Simulation summary

crystal & symmetry & case & method & remark & result \\
\hline
InGaZnO$_{4}$ & P2/m, No. 10 & complex of Si at the Ga position and a F interstitial defect, Ga and Zn ordered in rows, charge +1, spin 1/2, about C1 symmetry, nucleus: In with 6 O at 2.15 to 2.25 Å, 4.93 Å from the atom with the most spin & DFT-HSE06 & a lower, rearranged state exists; the isotropic part lacks core polarization & principal ¹¹⁵In hyperfine value (smallest in size) -9.85 MHz; principal ¹¹⁵In hyperfine value (middle in size) -9.96 MHz; principal ¹¹⁵In hyperfine value (largest in size) -10.5 MHz \\
pseudomorphic Al0.25Ga0.75N on GaN(0001) & - & Ga atom (bonded to 1 H at 1.83 Å and 4 N at 1.99 to 2.02 Å; bonded to the added H; 1.6 Å into the Al0.25Ga0.75N from the interface at the Ga face (0001) of GaN) at interstitial H (charge -1; 2.3 Å into the Al0.25Ga0.75N from the interface at the Ga face (0001) of GaN) in a stack & r2SCAN ΔSCF on HSE06 geometries & atoms' shifts narrowly missed their lab check; one small model of the interface; the alloy is an ordered stand-in & core-level Ga 2p binding-energy shift (relative to the same atom without the defect) -0.72 eV \\
gas-phase dissociative ionization e⁻ + ZnH(OiPr) → ZnH + OiPr⁺ (rearranged) + 2 e⁻ & - & - & r2SCAN-D4//ωB97X-D3(BJ) & not checked against measurements & thermochemical threshold energy at 0 K 9.30 eV \\
an isolated pair of neutral F and Bi atoms & - & lowest electronic state found, head-on collision, by centre-of-mass energy & scalar-relativistic PBE0 & not checked against measurements; lacks spin-orbit coupling, which matters here & distance of closest approach (at 1 eV) 1.563 Å; distance of closest approach (at 3 eV) 1.509 Å; distance of closest approach (at 10 eV) 1.387 Å; distance of closest approach (at 30 eV) 1.218 Å; distance of closest approach (at 100 eV) 0.985 Å \\
pristine Rh(111) & - & intact adsorbed NO, surface coverage 1.01 nm⁻² & r2SCAN on r2SCAN+rVV10 geometries & - & work function with the adsorbate 5.40 eV \\
bare Ir(111) & - & C atom (bonded to H, 2 C and Zr; one of 5 alike) of intact adsorbed ZrCp(NMe2)3, coverage 0.98 per nm² & r2SCAN on r2SCAN+rVV10 geometries & at best metastable, as a reacted form is lower & Bader charge of C (ground state) -0.19 e; range of the initial-state C 1s shifts over the like atoms (highest less lowest) 0.08 eV \\
the gas-phase dissociative ionization e⁻ + InH2(iPr) → InH2 + iPr⁺ + 2 e⁻ & - & - & r2SCAN-D4//ωB97X-D3(BJ) & not checked against measurements & thermochemical threshold energy at 0 K 9.41 eV \\
SiF$_{2}$CH$_{3}$ on tetragonal MoSi$_{2}$(112) with Si termination & - & - & rev-vdW-DF2 & this method missed its lab check & formation energy (against CH4(g), SiH4(g), HF(g) and H2(g)) -3.19 eV \\
the gas-phase reaction Ni(acac)2 + HF → NiF(acac) + Hacac & - & acac: acetylacetonato & r2SCAN-D4//PBE0-D3(BJ) & not checked against measurements; the saddle lies below the separated products; a ground state's spin is unsure; the program warned about an electronic state; the products need a change of spin; the barrier from the reactants' complex may be much higher & activation enthalpy at 298 K (one step, from separated reactants) 39.2 kJ/mol \\
wurtzite GaN & P63mc & interstitial Ti, charge +3, spin 1/2, about Cs symmetry, nucleus: Ga with 4 N at 1.93 to 2.05 Å, 4.2 Å from the atom with the most spin, mean of 2 alike & PBEsol on HSE06 geometries & the isotropic part lacks core polarization & isotropic ⁶⁹Ga hyperfine coupling a -2.16 MHz; axial ⁶⁹Ga hyperfine coupling b (A∥ = a + 2b) -0.48 MHz \\
Ti$_{3}$Rh$_{2}$In$_{3}$ & P$\bar{6}$2m, No. 189 & - & r2SCAN + Boltzmann transport with electron-phonon scattering & this method missed its lab check on Hall coefficients for a constant mean free path; so anisotropic that a polycrystal's value can lie far from the mean; may not be converged & ordinary weak-field Hall coefficient at 295 K (negative if electron-like) (field along a) 2.53 ×10⁻¹⁰ m³/C; ordinary weak-field Hall coefficient at 295 K (negative if electron-like) (field along c) -5.95 ×10⁻¹⁰ m³/C; ordinary weak-field Hall coefficient at 295 K (negative if electron-like) (averaged over directions) -0.295 ×10⁻¹⁰ m³/C \\
gas-phase ligand exchange between SiF$_{4}$ and AlH(CH$_{3}$)$_{2}$ to form SiHF$_{3}$ and Al(CH$_{3}$)$_{2}$F & - & - & ωB97X-D3(BJ) & - & Si-H distance (new bond in the first product) 1.46 Å; Si-H Mayer bond order (new bond in the first product) 0.97; Hirshfeld charge on the Si in the first product 0.61 e; Al-F distance (new bond in the second product) 1.67 Å; Al-F Mayer bond order (new bond in the second product) 1.06; Hirshfeld charge on the Al in the second product 0.65 e \\
amorphous In-Ga-Zn oxide (In:Ga:Zn = 2:3:1) & - & In atom (bonded to 6 O; 2.12 Å from the defect) at an O vacancy (charge +2; the missing O was bonded to 1 In and 2 Ga; nearest metals In at 2.1 Å, Ga at 2.3 Å, Ga at 2.5 Å, Ga at 2.6 Å and Ga at 3.5 Å) & LAK on r2SCAN geometries & such values missed their lab check, which had only other elements; a learned potential made the glass & quadrupole coupling C_Q of ¹¹⁵In 346 MHz \\
Li5Ni3N3 & P-62m & - & RPBE + Boltzmann transport & the same calculation in r2SCAN missed its lab check & phonon-limited resistivity at 373 K (along a) 79.8 μΩ cm; phonon-limited resistivity at 373 K (along c) 1.41 μΩ cm; phonon-limited resistivity at 373 K (averaged over directions) 4.09 μΩ cm \\
wurtzite GaN alloyed with Zn and Si at 8.33% and 8.33% of the cation sites, respectively & - & fully relaxed, single Ga$_{40}$Zn$_{4}$Si$_{4}$N$_{48}$ SQS & DFT-PBEsol & not checked against measurements & static permittivity perpendicular to c (at fixed strain) 10.40; static permittivity along c (at fixed strain) 11.59 \\
amorphous gallium zinc oxide with an atomic Ga:Zn ratio of 1:5 & - & Ga atom (bonded to 4 O; 3.02 Å from the defect) at interstitial H (charge +1; as a hydroxyl; nearest metals Zn at 2.3 Å, Zn at 2.4 Å, Zn at 2.5 Å, Zn at 2.7 Å and Zn at 3.0 Å) & DFT-r2SCAN & such values missed their lab check; a learned potential made the glass & quadrupole coupling C_Q of ⁷¹Ga -20.4 MHz; field-gradient asymmetry η 0.64 \\